Calculated properties

crystal, space group, system, theory, remark, quadrupole coupling eQVzz/h of ⁸⁷Sr [MHz], field-gradient asymmetry η, net spin on the atom (in its Voronoi cell) [electrons], net d spin on the atom (in its PAW sphere) [electrons]
tetragonal STO, "I4/mcm, No. 140", "substitutional Au impurity at the Ti site, charge -2, spin 1/2, about C1 symmetry, nucleus: Sr with 11 O at 2.55 to 2.91 Å, 3.4 Å from the atom with the most spin", HSE, this charge is never the stable one; some of the distortion may be the host's own, -15.1, 0.74, -0.001, -0.001